{"formula": "near-interfacial H_i defect in an a-Al₂O₃/a-SiO₂ stack", "case": "3.6 Å from interface 1 in a-SiO₂, bonded to 1 O for q = +1 and to 1 Si for q = -1", "xc": "HSE06 hybrid DFT", "remark": "one site in one model; a metastable level; its depth differs with its charge; this method missed its lab check", "Et − Ev (+1/0), a-Al₂O₃ [eV]": 5.42, "EC − Et (+1/0, a-Al₂O₃) [eV]": 0.02, "Et − Ev (+1/0), a-SiO₂ [eV]": 5.94, "EC − Et (+1/0, a-SiO₂) [eV]": 1.53, "Et − Ev (0/-1), a-Al₂O₃ [eV]": 2.31, "EC − Et (0/-1, a-Al₂O₃) [eV]": 3.12}